DFT results

Calculations on Rb3TcO4 [I-42m] with PBEsol yield a ΔH_f of -1.60 eV per atom.

With LDA, we obtain for a Ta_Zr center in C15 Mo2Zr (1-in-8 replacement) a D(E) averaged from about 0.4 eV below to about 0.4 eV above E_F of 0.642 states/eV per atom.

Calculations on the (10-10) surface of Ti2RuAl3 [P63/mmc] (13.2 Å film) with HISS+SOC (remark: doubtful: it includes the strain energy of another functional's geometry) yield a γ_surf of 1.83 J m⁻².

Calculations on a Zr_Ti center in IrTiSr [#129] (1-in-8 replacement) with PET-OMat-S (machine-learned potential) yield an energy of substitution of 0.13 eV.

With r2SCAN+rVV10, we obtain for Nb2Au [P4/nmm] a ΔH_f of -0.14 eV per atom.

With r2SCAN, we obtain for a neutral N interstitial in Ti4InSbN2 [P-6m2] (32-atom cell) a D(E) averaged from about 0.4 eV below to about 0.4 eV above E_F of 0.525 states/eV per atom.

Calculations on Ga5Al2N5As2 [Cm] with vdW-DF yield a D(E) averaged from about 0.4 eV below to about 0.4 eV above E_F of 0.051 states/eV per atom.

With PBEsol, we obtain for the (100) surface of CaCoMnGe2 [I-4m2] (7.9 Å film) a D(E) averaged from about 0.2 eV below to about 0.2 eV above E_F of 0.611 states/eV per atom, a spin polarisation in the vicinity of the Fermi level of 1.58 % and a maximum local spin moment of 3.059 μ_B.

With HISS, we obtain for In3Ga3STe5 [Cm] a theoretical bandgap energy of 1.54 eV.

Calculations on ordered Cd0.5Hg0.5S [#123] with r2SCAN+rVV10 yield a mean atomic volume of 20.5 A^3/atom.

With OFR2, we obtain for Fe8Ti3Sc [#160] (remark: doubtful) a D(E) averaged from about 0.4 eV below to about 0.4 eV above E_F of 0.789 states/eV per atom, a spin polarisation in the vicinity of the Fermi level of -7.75 % and a maximum local spin moment of 2.106 μ_B.

With MS0, we obtain for Br substituting for Se in HfPtS2Se2 [P-3m1] (1 in 8) (remark: doubtful) a net spin magnetic moment per cell of 0.998 μ_B.

With WC, we obtain for a H_O center (site 1 of 5) in CaGe2O5 [#2] (1-in-20 replacement) (remark: doubtful: the moment doesn't fit the electron count, so bands are partly filled on this k-mesh) a theoretical largest energy gap near the Fermi level of 2.097 eV and a theoretical energy gap between occupied and unoccupied states of 0.000 eV.

Calculations on a Bi_Sn center in SnTaSe2 [#187] (1-in-9 replacement) with OFR2 (remark: doubtful: it includes the strain energy of another functional's geometry) yield an energy of substitution of -0.03 eV.

Calculations on ZrAgCu2LiSe4 [#111] with r2SCAN (remark: doubtful: the cell and its end members may not have kept one structure) yield a mixing enthalpy with respect to P-43m LiAg3ZrSe4 and P-43m LiCu3ZrSe4 of -13.03 meV/atom.

Calculations on N substituting for O (site 1 of 2) in LiGaMn2O6 [R3] (16.7% N) with r2SCAN (remark: doubtful) yield a cell length a of 4.930 angstrom, a unit-cell edge length c of 13.13 angstrom, an average distance from the impurity site to the 4 nearest atoms of 2.031 angstrom and a volume change per atom of 1.277 %.

With PBEsol, we obtain for a neutral Si vacancy (site 2 of 2) in Ta2MoSi2C5 [P3m1] (40-atom cell, from the pure elements) an energy of formation of 4.79 eV.

Calculations on the (100) surface of Cr5Co [Cmmm] (4.0 Å film) with MEAM (force field) yield a γ_surf of 1.84 J m⁻².

Calculations on the (11-20) face of TlKO2 [#166] (thickness t = 5.2 Å) with HISS yield a theoretical smallest direct gap of 3.597 eV.

Calculations on the (010) face of PtTiGe2 [#26] (thickness t = 19.3 Å) with r2SCAN+rVV10 yield a workfunction of 4.89 eV.

With HSE06, we obtain for a neutral Si vacancy in ScNb2Si2 [P4/mbm] (30-atom cell) a D(E) averaged from about 0.4 eV below to about 0.4 eV above E_F of 0.469 states/eV per atom.

With r2SCAN, we obtain for a Sr_Ba center in NaCl-type barium polonide (1-in-16 replacement) a cell length a of 7.182 angstrom, an average distance from the impurity site to the 6 nearest atoms of 3.523 angstrom and a volume change per atom of -0.839 %.

Calculations on a neutral H interstitial in Ru [R-3m] (36-atom cell, from the pure elements) with rev-vdW-DF2 (remark: doubtful: it includes the strain energy of another functional's geometry) yield an energy of formation of 0.47 eV.

With EAM (force field), we obtain for Ag4Au5Pt [#123] a mean atomic volume of 16.6 A^3/atom.